Formula & Space group & Case & Method & Remark & Result & measured \\
\hline
ordered Mg$_{0.5}$Cd$_{0.25}$Zn$_{0.25}$Se & R3m & - & MACE-MPA-0 (machine-learned potential) & - & bulk modulus 63 GPa & - \\
BaPbSr & F$\bar{4}$3m & - & PET-OMAD-S (machine-learned potential) & - & longitudinal sound speed in the polycrystalline material 2.381 km s⁻¹; transverse sound velocity v$_{t}$ of the polycrystalline aggregate 1.234 km s⁻¹; Debye temperature from elastic wave velocities 114.8 K & - \\
LaNiCuSi & P63mc & - & DFT (r2SCAN) & - & formation energy -0.5 eV per atom & - \\
C$_{3}$Nb$_{2}$Zr & Immm & - & DFT-PBEsol & - & volume 12 A^3/atom & - \\
Ga$_{2}$SiTe & I$\bar{4}$2d & +2% [001] uniaxial strain & PET-OMAD-S (machine-learned potential) & - & volume 26 A^3/atom & - \\
hexagonal BaF$_{2}$ & - & - & DFT (LDA) & doubtful: it includes the strain energy of another functional's geometry & total energy relative to the CaF₂-type structure 92.07 meV atom⁻¹ & - \\
HfSnTiZr & P4mm & - & hybrid DFT (HSE06) & - & frequency of the lowest Γ-point optical mode (negative values denote imaginary frequencies) 121.8 cm^-1 & - \\
CHfN$_{2}$Ta$_{2}$ & I4mm & - & r2SCAN+D3(BJ)+SOC & - & electronic DOS in a window of about ±0.2 eV centered on the Fermi energy 0.257 states/eV per atom & - \\
Nb$_{8}$V & I4/mmm & - & DFT (r2SCAN) & without LO-TO splitting & top zone-centre optical mode 196 cm^-1 & - \\
FeO$_{4}$Ta & F222 & - & DFT (r2SCAN) & - & hole eff. mass (directional harmonic avg.) 1.981 m₀; max. Γ phonon freq. (computed cell) 938.9 cm^-1; maximum atom-resolved spin moment 3.952 μ_B & FeO4Ta (P42/mnm): ordered moment = 2.96 μB (for Fe, 77 K) \\
Ba2O2Te & C2/m & - & HISS & without LO-TO splitting & top zone-centre optical mode 996 cm^-1 & - \\
Ca$_{4}$O$_{12}$PbZr$_{3}$ & Im$\bar{3}$m & - & MACE-MPA-0 (machine-learned potential) & - & frequency of the lowest Γ-point optical mode (negative values denote imaginary frequencies) -228.4 cm^-1 & - \\